According to optB88-vdW//rev-vdW-DF2, the reaction Ru(CH3)Cp(CO)2* → Ru(CH2)Cp(CO)2* + H* on Ru(0001) precovered with 7.5 NH per nm² (1.59 nm² cell) (remark: the same calculation in rev-vdW-DF2 missed its lab check on clean surfaces' barriers; the layer has a lower arrangement that the search missed) has an activation barrier from the adsorbed reactant of 1.14 eV, an energy of the transition state relative to the gas-phase reactant of -0.88 eV and an energy of the transition state less that on the clean surface, both relative to the gas of 1.37 eV.